DFT results

Compound & Space group & Functional & Electron-phonon resistivity at 300 K (SOC included) [μΩ-cm] & Electronic mean free path ℓ at T = 300 K with spin–orbit interaction [nm] \\
\hline
RuTa2W & No. 225 & phonons alone in PBEsol, at 300 K, with spin-orbit coupling & 10.66 & 27.8 \\
BBeTa & No. 187 & phonons alone in PBEsol, at 300 K, with spin-orbit coupling & 11.36 & 78.0 \\
OsTa2Tc2Zr & No. 65 & phonons alone in PBEsol, at 300 K, with spin-orbit coupling & 5.06 & 37.5 \\
ScPtZn & Cmcm & phonons alone in PBEsol, at 300 K, with spin-orbit coupling & 17.28 & 9.1 \\
ZrTl & P4/mmm & phonons alone in PBEsol, at 300 K, with spin-orbit coupling & 16.51 & 8.0 \\
AlIr2Mg & No. 225 & phonons alone in PBEsol, at 300 K, with spin-orbit coupling & 3.92 & 30.4 \\
Hf2TcIr & Fm-3m & phonons alone in PBEsol, at 300 K, with spin-orbit coupling & 8.49 & 46.5 \\